FeB-type TiSi in Pnma was studied in PBE, where its DOS near EF (about ±0.2 eV) equals 0.280 states/eV per atom.
Within r2SCAN, Co₂Pd in P3̄m1 is found to have a DOS near EF (about ±0.2 eV) of 0.828 states/eV per atom, a mean Fermi speed of 3.804 10⁵ m/s, a spin polarisation in the vicinity of the Fermi level of -65.41 % and a largest local spin magnetic moment μ_spin of 1.986 μ_B.
Within PBE, LiGaAsI in R3m is found to have a polycrystalline shear modulus in the Voigt-Reuss-Hill approximation of 15.94 GPa, a VRH-averaged elastic modulus E of 40.99 GPa, a C11 of 71.92 GPa, a C12 of 22.27 GPa and a C13 of 12.99 GPa.
Within PW91, rock salt BaO in Fm3̄m is found to have an electron band mass of 0.52 m_0. Measurements on BaO (phase not stated) find an electron mass of 0.86 m_e (500 to 700 K, polaron, Hall mobility).
Within PET-OMAD-S (machine-learned potential), ordered PtGe₀.₅Si₀.₅ in Pmn2₁ is found to have a polycrystalline shear modulus in the Voigt-Reuss-Hill approximation of 59.36 GPa, a VRH-averaged elastic modulus E of 160.0 GPa, a Poisson's ratio from the Hill-averaged bulk and shear moduli of 0.348, a longitudinal sound velocity vl (polycrystalline) of 4.395 km/s, an isotropic aggregate VS of 2.125 km/s and a θD from elastic constants of 285.2 K.
The (010) surface of GeSiO4 in Cc (8.9 Å film) was studied in PBE, where its surface energy σ equals 1.48 J/m².
Within HSE06@PBE, gallium substituting for carbon (Ga_C) in CsCNS in Pnma (1/8 substitution) (remark: doubtful) is found to have a computed widest gap in the density of states around EF of 2.110 eV.
Co3PtPd8Ni4 in R3m was studied in MACE-MPA-0 (machine-learned potential) (remark: doubtful: the cell and its end members may not have kept one structure), where its alloy formation enthalpy from the R3m parent compounds CoPd₂Ni and PtPd₂Ni equals 1.598 meV per atom.
Within MS2, a neutral sodium self-interstitial (Naᵢ) in NaCuO₂ in Cmcm (32-site supercell, all Δμ = 0 relative to the elemental phases) (remark: doubtful: it includes the strain energy of another functional's geometry) is found to have a defect formation enthalpy ΔHf of -1.21 eV.
Within PBEsol, ordered HgS₀.₅Se₀.₅ in Cm is found to have a lattice constant a of 15.72 Å, a b lattice parameter of 4.254 Å, a unit cell dimension c of 7.372 Å, a density of 7.806 g/cm3, an average nearest-neighbour interatomic distance of 2.580 Å and a lattice angle β of the conventional cell of 117.9 deg.
Within PBE0@PBE, AlTaO4 in C2/m is found to have a computed minimum direct energy gap of 7.008 eV.
Within r2SCAN, ZrBeSi in P6₃/mmc is found to have a computed energy separation between the highest filled and lowest empty states of 0.000 eV.
Within r²SCAN+D4, a 2D sheet of Al₄In₂Te₃Se₃ (remark: doubtful) is found to have a CBM depth below vacuum of 3.58 eV.
Within SevenNet-0 (machine-learned potential), Ca₈Bi₃SbO₂ in Amm2 is found to have a B0 of 42 GPa.
Na₈Mg₃InPb₄ in P6̄m2 was studied in PBE, where its V/N equals 30.1 Å³ per atom.
The (100) facet of orthorhombic CaTiO₃ (thickness t = 5.4 Å) was studied in SevenNet-l3i5 (machine-learned potential), where its surface energy σ equals 0.83 J/m².
RuNiSi₂ in P2₁ was studied in r2SCAN, where its V/N equals 12.0 Å³ per atom.
The (110) facet of ordered Zr₀.₅Ti₀.₅Si₂ in F222 (thickness t = 4.3 Å) was studied in PBEsol (remark: doubtful: the cells may differ in a second way, such as a distortion that only some of them made, so their differences needn't come from the stated change), where its DOS near EF (about ±0.2 eV) equals 0.475 states/eV per atom.
The (0001) facet of epsilon-In₂S₃ (thickness t = 8.8 Å) was studied in PBEsol, where its computed minimum direct energy gap equals 1.807 eV. Measurements on bulk In2S3 (β, I41/amd) find a smallest direct gap of 2.03 eV (300 K, optical).
Within PBEsol, cadmium substituting for gallium (Cd_Ga) (site 3 of 3) in ordered In₀.₂₅Ga₀.₇₅P in R3m (+3% (0001) biaxial strain ({111} of the parent cubic lattice), 1 out of 12 replaced) is found to have a substitution energy of 1.27 eV.
Within MACE-MPA-0+D3(BJ) (machine-learned potential), a neutral vacant copper site (Va_Cu) in Cu₂InAlO₄ in P3̄m1 (32-site supercell, all Δμ = 0 relative to the elemental phases) is found to have a defect formation enthalpy ΔHf of 0.99 eV.
The (010) surface of AlB2P2As in Imm2 (5.2 Å film) was studied in PET-OMat-S+D3(BJ) (machine-learned potential), where its surface energy σ equals 1.38 J/m².
VS₂ in P6₃/mmc was studied in LDA, where its DOS near EF (about ±0.2 eV) equals 0.979 states/eV per atom and its largest local spin magnetic moment μ_spin equals 0.010 μ_B.
Within PET-OMat-S+D3(BJ) (machine-learned potential), MgCd₂Zn₂Te₅ in R3m is found to have a B0 of 42 GPa.